Calculated properties

fluorinated α-Al$_2$O$_3$ (0001) surface with an F coverage of 15.3 nm⁻², ligand transfer F* + AlCl2(CH3) → Cl* + AlFCl(CH3), which hands Cl to a top Al atom (originally bonded to 3 O and 3 F), 1.37 nm^2 surface supercell
functional: r2SCAN+rVV10
zero-point energy contribution to the activation energy from the adsorbed state: 0.00 eV
change in zero-point energy from the separated reactants to the transition state: 0.03 eV
zero-point correction to the adsorption energy before reaction: 0.03 eV

tetragonal rutile SnO$_2$, Co at the Sn position (CoSn), charge 0, spin 1/2, about D2h symmetry, nucleus: Co with 6 O at 1.91 to 1.93 Å, part of the defect and with the most spin
functional: HSE06
remark: transition-metal guests' couplings missed their lab check; the orbital term is left out, and may be large
smallest-magnitude principal value of the ⁵⁹Co hyperfine tensor: -0.20 MHz
⁵⁹Co HFC principal value A$_{ii}$ of intermediate magnitude: 43.8 MHz
principal value of A(⁵⁹Co) with the largest absolute value: -388 MHz
core contribution to the ⁵⁹Co Fermi-contact hyperfine constant: -307 MHz

hexagonal La$_2$O$_3$, Sc at the La position (ScLa), N↑ − N↓ equivalent to 1 μB at q = +1 and 0 μB at q = 0
functional: HSE06
remark: the host also self-traps holes; such energies were too low in their lab check
vertical hole photoionization energy of the defect in charge state +1: 1.68 eV

a-Ga$_2$O$_3$, O atom (bonded to 3 Ga; 2.60 Å from the defect) at an O vacancy holding two H (charge 0; as two H on metals; the missing O was bonded to 3 Ga; nearest metals Ga at 1.9 Å, Ga at 2.2 Å, Ga at 2.6 Å, Ga at 2.7 Å and Ga at 2.9 Å)
functional: HSE06 on r2SCAN geometries
remark: such values missed their lab check; a learned potential made the glass
¹⁷O quadrupolar coupling constant C_Q: 6.15 MHz

MgO (Fm-3m), Al on Mg's site next to a vacancy of Mg, in its lowest form at each charge
functional: DD-r2SCAN
remark: the supercell may bias an open shell's anisotropy; not checked against measurements
lowest principal elastic dipole moment at charge 0 (positive sign: defect expands the lattice): -3.7 eV
P$_2$ (q = 0), elastic dipole tensor eigenvalue with P$_1$ ≤ P$_2$ ≤ P$_3$ (positive for expansion): -3.3 eV
highest principal component of the elastic dipole tensor, P$_{max}$ (charge state 0, positive for expansion of the host): -1.1 eV

GaSb (F-43m), recoiling Sb atom, bonded to 4 Ga, 144-atom cell at 0 K, kicked about 3° off [100], 52° from pointing at a bonded neighbour, on a line that passes 2.0 Å from the Ga atom 4.7 Å ahead, one trajectory after a recoil of 13.1 eV
functional: r²SCAN
remark: not checked against measurements; the atoms were still rearranging at a trajectory's end
total formation energy of the relaxed residual defects: 1.41 eV

aqueous conversion of [Zr(C5H8NO2)(OH)3(H2O)] (distorted octahedral, singlet, ligand bound by 1 amine N and 1 carboxyl O) to [Zr(C5H9NO2)(OH)4(H2O)] (octahedral, singlet, ligand bound by 1 carboxyl O, protonated at amine N), balanced by liquid water; ligand, in any protonation state: L-prolinate
functional: r2SCAN-D4/SMD//B3LYP-D4 with no outer waters
remark: not checked against measurements
ΔG° at 25 °C: 10.4 kJ mol⁻¹

C$_6$H$_5$N$_3$ binding to [Cu(C$_6$H$_5$N$_3$)(H$_2$O)$_5$]²⁺ in water (giving [Cu(C$_6$H$_5$N$_3$)$_2$(H$_2$O)$_4$]²⁺ + H$_2$O), ligand, in any protonation state: benzotriazole
functional: ωB97M-V/SMD//B3LYP-D4 with 12 explicit outer waters
remark: this method missed its lab check; the method's mean absolute error on like measurements is 2.5 log units
lg K for complex formation at 25 °C: 3.5
standard reaction free energy ΔG° at 25 °C: -19.7 kJ mol⁻¹